CuIn2O4 in Fd-3m by HSEsol → largest spin moment on one atom 0.808 μB
(11-20) AuCrS2 surface in R-3m, 7.1 Å slab by DFT-PBE → largest spin moment on one atom 2.958 μB
rhombohedral Cl3Cr, freestanding sheet, layer number N = 1 by DFT (LDA) → largest spin moment on one atom 3.121 μB
(1 1 0) Cs2F6FeNa surface in Fm-3m, 12.3 Å slab by LDA+U → largest spin moment on one atom 4.246 μB
ordered AlSe0.75S0.25 in P3m1, substitutional iron on the aluminum site (site 2 of 4), substitution level 1/16 by PBE+D3(BJ) → largest spin moment on one atom 2.675 μB
ordered Sn0.5Ge0.5S2 in I41/a, substitutional antimony on the germanium site, substitution level 1/10 by PBE0 → largest spin moment on one atom 0.127 μB
GeO6Sc2Zn in R3, neutral missing scandium atom (site 2 of 2), 40 atoms per supercell by DFT-PBE → largest spin moment on one atom 0.463 μB
ordered Ta1.5Nb0.5O5 in Amm2, neutral missing tantalum atom (site 3 of 3), 28 atoms per supercell by DFT-PBEsol (remark: doubtful) → largest spin moment on one atom 1.059 μB
Br6NiSn in R3, freestanding sheet, N = 2 layers by DFT-PBEsol → largest spin moment on one atom 1.338 μB
(0 0 1) rutile-type F2Mn surface, 6.6 Å slab by DFT-PBEsol (remark: not the ground state; doubtful: differences from other cells or methods may come from unequal k-meshes, smearings or other settings) → largest spin moment on one atom 3.979 μB
BCa3N3 in P4/mmm, neutral missing nitrogen atom (5-fold site), 28 atoms per supercell by DFT-PBEsol → largest spin moment on one atom 0.053 μB
(0001) hexagonal Gd2O3 surface in P-3m1, 5.8 Å slab by DFT-r2SCAN → largest spin moment on one atom 6.835 μB
Bi2MnTe4 in R-3m, freestanding sheet, layer number N = 1 by vdW-DF-C09 → largest spin moment on one atom 4.433 μB
Ga2N3Sc in P3m1, neutral missing gallium atom (site 2 of 4), 48 atoms per supercell by HSEsol → largest spin moment on one atom 0.611 μB
cubic perovskite F3KMg, substitutional bismuth on the magnesium site, substitution level 1/7 by DFT-PBE (remark: doubtful) → largest spin moment on one atom 0.162 μB
CeLaSb2Te2 in P4mm by DFT-PBEsol → largest spin moment on one atom 0.468 μB